First-principles data

HISS predicts that near-interfacial H_i defect in an a-SiO2/a-InGaZnO4 stack (z = 3.5 Å into a-InGaZnO4 (z = 0 at interface 1), nearest bonded atoms 1 O at q = +1 and 1 Ga at q = -1) (remark: one site in one model; shallow levels aren't counted) has a stable charge q between the valence and conduction band edges of a-InGaZnO4 of 1 e.

HSE gives Ga_Al point defect close to the interface of amorphous Al2O3 on amorphous InGaZnO4 (distance to interface 1 = 1.8 Å, in a-Al2O3, O coordination number 4) (remark: one site in one model; shallow levels aren't counted) a stable charge q between the valence and conduction band edges of a-InGaZnO4 of 0.00 e.

r²SCAN gives V_O–H complex near the a-HfO2/a-InGaZnO4 interface (at a depth of 5.7 Å in amorphous HfO2 from interface 1) (remark: one site in one model; shallow levels aren't counted; the passivant doesn't stay bonded at the defect; includes a wider rearrangement of the stack) a stable charge q between the valence and conduction band edges of a-InGaZnO4 of 3 e.